formula	symmetry	system	theory	remark	result
Pb₂Se₅Sn₄Te	P3m1	-	PET-OMAD-S (machine-learned potential)	-	bulk modulus 46 GPa
C₁₃H₆Cl₂N₃O₂	P2₁/c	-3% biaxial strain parallel to (001)	HSE06+D3	-	calculated smallest direct gap 1.235 eV
C₃H₉Br₂ITe	C2/c	-	BEEF-vdW	doubtful	hole mass (harmonic mean over directions) 5.710 m_e
Mo₂Se₈TaV	Pmm2	-	HSE06+D3(BJ)	-	net magnetic moment 0.1 μB per atom